DFT results

| compound | space group | functional | calculated band gap [eV] | measured |
|---|---|---|---|---|
| MgAl2Se2S2 | R-3m, #166 | r2SCAN+rVV10 | 2.8 | - |
| Bi2S3 | R-3m, #166 | r2SCAN+rVV10 | 1.0 | Bi2S3 (Pnma): band gap 1.28 eV |